First-principles data

Compound	System	Method	Remark	Result
gas-phase silyl group transfer between TaCl5 and SiHCl3 producing Ta(SiCl3)Cl4 and HCl	-	r2SCAN-D4//ωB97X-D3(BJ)	not checked against measurements	enthalpy of the singlet transition state relative to the separated reactants at 298 K 139.4 kJ mol⁻¹
gas-phase reaction LaEt3 + NH3 → LaEt2(NH2) + C2H6	-	r2SCAN-D4//PBE0-D3(BJ)	not checked against measurements; the reactants first form a complex; the barrier from the reactants' complex may be much higher	enthalpy of activation at 298 K (one step, relative to separated reactants) -33.3 kJ mol⁻¹
homogeneous gas reaction TaF5 + H → TaF4 + HF (abstraction by H)	-	r2SCAN-D4//ωB97X-D3(BJ)	the same calculation in ωB97M-V missed its lab check on activation energies; strong spin-orbit coupling is left out	enthalpy of the doublet transition state relative to the separated reactants at 298 K 50.7 kJ mol⁻¹
the gas-phase reaction SiCl(CH3)3 + cyclo[OSiH2OSiH2] → Si(CH3)3(OSiH2OSiH2Cl)	second reactant: a molecular model of a siloxane ring of two Si; surface modeled: silica	CCSD(T)//ωB97X-D3(BJ)	not checked against measurements	enthalpy of the singlet transition state relative to the separated reactants at 298 K 73.7 kJ mol⁻¹
gas-phase protolytic ligand exchange between TiF4 and (CH3)2NNH2 forming Ti(CH3N(CH3)NH)F3 and HF	-	PBE0-D3(BJ)//ωB97X-D3(BJ)	the same calculation in ωB97M-V missed its lab check on activation energies; the saddle lies below the separated products	enthalpy of the singlet transition state relative to the separated reactants at 298 K 19.3 kJ mol⁻¹
gas-phase reaction Te(NHMe)2 → TeH(NHMe) + HN=CH2	-	CCSD(T)//PBE0-D3(BJ)	not checked against measurements	Δ‡H at 298 K (one step) 193.4 kJ mol⁻¹
gas-phase reaction SnEt4 + NH3 → SnEt3(NH2) + C2H6	-	PBE0-D3(BJ)	not checked against measurements; the barrier from the reactants' complex may be much higher	enthalpy of activation at 298 K (one step, relative to separated reactants) 158.4 kJ mol⁻¹; entropic term ΔS‡ of the one-step barrier at 298 K and 1 bar, measured from separated reactants -145 J/(mol K)
gas-phase reaction Zr(NMe2)3(OEt) → Zr(NMe2)3(OH) + C2H4	-	ωB97M-V//PBE0-D3(BJ)	not checked against measurements	Δ‡H at 298 K (one step) 276.8 kJ mol⁻¹; one-step activation free energy at 298 K and 1 bar 278 kJ mol⁻¹; one-step activation free energy at 500 K and 1 bar 279 kJ mol⁻¹; one-step activation free energy at 700 K and 1 bar 279 kJ mol⁻¹
the gas-phase reaction ZrCl3(OiPr) → ZrHCl3 + Me2CO	-	PBE0-D3(BJ)	not checked against measurements; the saddle lies below the separated products; a structure keeps a stray imaginary mode	Δ‡H at 298 K (one step) 190.5 kJ mol⁻¹; Δ‡S (one step, 298 K, 1 bar) -6 J/(mol K)
the gas-phase reaction Mo((CH3)3CN)2(N(CH3)2)2 → Mo((CH3)3CN)2(CH3NCH2) + HN(CH3)2	-	rev-vdW-DF2//PBE0-D3(BJ)	the same calculation in ωB97M-V missed its lab check on main-group barriers; the saddle lies below the separated products	one-step enthalpy of activation, 298 K 151.1 kJ mol⁻¹
gas-phase reaction BCl2(NHMe) → BHCl2 + HN=CH2	-	ωB97M-V//PBE0-D3(BJ)	not checked against measurements	Δ‡H at 298 K (one step) 273.4 kJ mol⁻¹; one-step activation free energy at 298 K and 1 bar 276 kJ mol⁻¹; one-step activation free energy at 500 K and 1 bar 277 kJ mol⁻¹; one-step activation free energy at 700 K and 1 bar 279 kJ mol⁻¹
the gas-phase reaction Ti(NiPr2)(OMe)3 → Ti(NHiPr)(OMe)3 + propene	-	ωB97M-V//PBE0-D3(BJ)	not checked against measurements	Δ‡H at 298 K (one step) 281.7 kJ mol⁻¹; one-step activation free energy at 298 K and 1 bar 285 kJ mol⁻¹; one-step activation free energy at 500 K and 1 bar 287 kJ mol⁻¹; one-step activation free energy at 700 K and 1 bar 288 kJ mol⁻¹
gas-phase reaction HfI4 + Si(CH3)(OSiH3)3 → Hf(CH3)I3 + SiI(OSiH3)3	second reactant: a molecular model of a methyl; surface modeled: a low-k organosilicate	ωB97M-V//ωB97X-D3(BJ)	not checked against measurements; another of the model's groups binds in the highest saddle, which may lie too low	enthalpy of the singlet transition state relative to the separated reactants at 298 K 126.0 kJ mol⁻¹
gas-phase reaction SeEt2 + HF → SeEtF + C2H6	-	ωB97M-V//PBE0-D3(BJ)	not checked against measurements; the barrier from the reactants' complex may be much higher	enthalpy of activation at 298 K (one step, relative to separated reactants) 295.1 kJ mol⁻¹; Gibbs free energy of activation at 298 K and 1 bar (one step, relative to separated reactants) 333 kJ mol⁻¹; Gibbs free energy of activation at 500 K and 1 bar (one step, relative to separated reactants) 360 kJ mol⁻¹; Gibbs free energy of activation at 700 K and 1 bar (one step, relative to separated reactants) 387 kJ mol⁻¹
gas-phase reaction Al(iPr-amd)Cl2 → Al(CH3)Cl2 + CH3CH(CH3)NC(CH3)NCHCH3	iPr-amd: N,N'-diisopropylacetamidinate	r2SCAN-D4//PBE0-D3(BJ)	the same calculation in ωB97M-V missed its lab check on main-group barriers; the saddle lies below the separated products; a bond opens before this saddle, over an unknown barrier	one-step enthalpy of activation, 298 K 235.4 kJ mol⁻¹
gas-phase reaction Ir(EtCp)(cod) → IrH(cod) + cyclo[C(CHCH3)CHCHCHCH]	cod: 1,5-cyclooctadiene	r2SCAN-D4//PBE0-D3(BJ)	the same calculation in ωB97M-V missed its lab check on main-group barriers; the saddle lies below the separated products	one-step enthalpy of activation, 298 K 296.8 kJ mol⁻¹